Calculated properties

Task: estimate the vdW-DF-cx result for ordered Mg0.75Hg0.25S in P-43m.
Answer: hole mass (harmonic mean over directions) 0.546 m_e, shear modulus (Hill average) 16.59 GPa, Young's modulus (Hill average) 45.25 GPa, elastic constant C11 67.33 GPa and elastic constant C12 49.31 GPa

Task: estimate the HSE12s result for Nb1 Si8 W3 in Pmmm.
Answer: volume 14 Å³/atom

Q: What does r²SCAN+D3(BJ)-ATM give for ordered AlP0.4As0.4Sb0.2 in R3m?
A: The volume is 23 Å³/atom.

Q: What does TASK give for Mg1 Pb2 Sn1 Te4 in R3m?
A: The calculated smallest direct gap is 1.362 eV.

Q: What does HSE06 give for Cu1 Mg1 Ti1 Zn1 in F-43m (at 20 GPa)?
A: The calculated band gap is 0.0 eV.

Task: estimate the LDA result for Hf1 N6 Ti5 in P4/mmm.
Answer: density of states within about 0.4 eV of the Fermi level 0.396 states/eV per atom

Q: What does SevenNet-l3i5 (machine-learned potential) give for Co1 V5 in Cmmm?
A: The volume is 13 Å³/atom.

Q: What does LDA give for Ni1 Pd1 Pt2 V2 in Pmm2 (remark: doubtful: it includes the strain energy of another functional's geometry)?
A: The formation energy is -0.4 eV/atom.

Q: What does r2SCAN give for Cl1 F5 Pb2 in I4mm?
A: The electron effective mass is 0.54 m_e.

Task: estimate the r2SCAN result for Ba2 In1 O6 Ru1 in Fm-3m (remark: not the ground state).
Answer: lowest optical phonon at the zone centre (negative if imaginary) 71.76 cm⁻¹

Task: estimate the PBEsol result for Hg1 Pb1 Se1 Te1 in Cm.
Answer: formation energy -0.2 eV/atom

Task: estimate the LAK result for S4 Te2 Zr3 in P3m1 (-3% biaxial strain in the (0001) plane, other dimensions held).
Answer: density of states within about 0.2 eV of the Fermi level 0.250 states/eV per atom